| crystal | space group | method | formation energy referenced to the C2/c phases of Li2TiO3 and Li2ZrO3 [meV per atom] |
|---|---|---|---|
| Li4ZrTiO6 | C2 | r²SCAN | 5.788 |